Calculated properties

## HfO2 (Pca21)
DFT-PBE results
crystal density: 10.35 g cm⁻³
mean nearest-neighbour distance: 2.068 Å
length of lattice vector a: 5.268 Å
b-axis lattice constant: 5.048 Å
lattice parameter c: 5.079 Å
minimum distance from Hf to any other atom: 2.039 Å
experiment: HfO2 (tetragonal, P42/nmc): density 10.01 g/cm³ (high-temperature phase)